Formula	Space group	Functional	Result
HfLi<sub>2</sub>Ca<sub>2</sub>Se<sub>5</sub>	C2/m, no. 12	DFT (PBEsol)	hole mass (harmonic mean over directions) 0.390 m_e; shear modulus (Hill average) 26.83 GPa; Young's modulus (Hill average) 68.04 GPa; highest zone-centre vibration of the computed cell 426.8 cm⁻¹; Poisson's ratio (Hill average) 0.268; longitudinal speed of sound in a polycrystal 4.094 km/s
PdSrSb	P6<sub>3</sub>/mmc, no. 194	r2SCAN+rVV10	formation energy -1.00 eV/atom
Ta<sub>2</sub>HfN	P4/nmm, no. 129	MACE-MPA-0 (machine-learned potential)	bulk modulus 224 GPa
Cu<sub>2</sub>Mo	R-3m, no. 166	DFT (PBEsol)	volume 13.0 Å³/atom
Ir<sub>4</sub>Sc<sub>2</sub>Mg<sub>2</sub>B	I4/mmm, no. 139	PET-OMat-S (machine-learned potential)	bulk modulus 148 GPa
Mo<sub>2</sub>SrBaO<sub>8</sub>	I-4m2, no. 119	LDA+U	volume 17.0 Å³/atom
BaSrCu2S2F2	P4mm	r2SCAN meta-GGA	static dielectric constant 13.0
Zn<sub>4</sub>Be<sub>4</sub>S<sub>5</sub>Se<sub>3</sub>	P3m1, no. 156	r2SCAN meta-GGA	calculated band gap 2.67 eV